First-principles data

otherwise uncovered GaP(110), reaction Ga(CH3)2* → GaCH3* + CH3* (decomposition of an adsorbed fragment; the group's CH3 moves to a surface Ga atom that is bonded to its site, and its Ga atom bonds to a surface Ga atom that is bonded to its site) at two bonded surface atoms (Ga-CH3 and P-Ga(CH3)2), 1.25 nm² cell
functional: r²SCAN+rVV10
length of the new C-Ga bond in the product: 1.97 Å
Ga-Ga distance in the product between the atoms that were meant to bond: 3.03 Å